DFT results

A (11-20) slab of Ni4Pt3 [R3m] (6.6 Å thick film) was studied in WC, where its work function φ equals 4.6 eV.
The neutral Rb vacancy (next to 2 Br, 3 Cl and 1 H) in Rb4HCl2Br [P2/m] (32-atom simulation cell, with respect to the elemental phases) was studied in WC (remark: doubtful: it includes the strain energy of another functional's geometry), where its E_f equals 3.6 eV.
Al-site Zn in AlPd2Ba [R-3m] (1 out of 8) was studied in AM05 (remark: doubtful: it includes the strain energy of another functional's geometry), where its substitutional energy equals 0.6 eV.
Within PET-OMAD-S+D3(BJ) (machine-learned potential), Al3As2Sb [Pmn21] is found to have a bulk modulus B of 65 GPa.
A neutral Al-on-In antisite (site 4 of 4) in In4AlPSb4 [Cm] (30-atom cell) was studied in DFT-r2SCAN, where its calculated maximum bandgap in the neighbourhood of the Fermi energy equals 0.424 eV and its calculated HOMO-LUMO gap equals 0.424 eV.
Nb-site Zr in Ru3Nb2Ca [P4/mmm] (1 out of 8) was studied in DFT-PBEsol, where its substitutional energy equals -0.7 eV.
A (110) slab of Al3AgY4 [P4/mmm] (10.0 Å thick film) was studied in DFT-r2SCAN, where its mean nearest-neighbour distance equals 3.050 Å, its extent of the slab's atomic coordinates along the surface normal equals 8.073 Å and its min. internuclear distance equals 2.965 Å.
Within DFT-PBEsol, GaTa8 [Immm] is found to have an average volume per atom of 17 Å³ per atom.